ZnSiAsP (I212121), As vacancy / DD-RSH-CAM / (0/+1) charge transition level above the VBM 0.65 eV / (0/+1) charge transition level below the CBM 1.21 eV / (-1/0) charge transition level above the VBM 0.83 eV / (-1/0) charge transition level below the CBM 1.02 eV
GaScSr$_2$S$_5$ (Cmc2$_1$), Zr$_{\mathrm{Sc}}$ / HSE (remark: further charges may be stable) / (0/+1) charge transition level above the VBM 2.43 eV / (0/+1) charge transition level below the CBM 0.50 eV
scheelite-type BaWO4 (I41/a), N on O's site / HSE / (+2/+3) charge transition level above the VBM 0.97 eV / (+2/+3) charge transition level below the CBM 5.34 eV / (-1/0) charge transition level above the VBM 2.65 eV / (-1/0) charge transition level below the CBM 3.67 eV
Sc$_2$SrS$_4$ (Pnma), H$_{\mathrm{i}}$ / DD-RSH-CAM / (-1/+1) charge transition level above the VBM 2.21 eV / (-1/+1) charge transition level below the CBM 0.55 eV